Computed values

gaseous P(tBu) (name: (tert-butyl)phosphorus) was studied in binary-encounter-Bethe (BEB) theory on Hartree-Fock orbitals with an ωB97M-V threshold (remark: not checked against measurements), where its 70 eV total electron ionisation (EI) cross-section equals 14.4 Å², its 100 eV total electron ionisation (EI) cross-section equals 13.8 Å², its 200 eV total electron ionisation (EI) cross-section equals 10.7 Å², its 500 eV total electron ionisation (EI) cross-section equals 6.12 Å² and its 1000 eV total electron ionisation (EI) cross-section equals 3.68 Å².